crystal, theory, remark, ⟨vF⟩ [10⁵ m/s]
L12 NaPb₃, PBEsol, doubtful, 5.998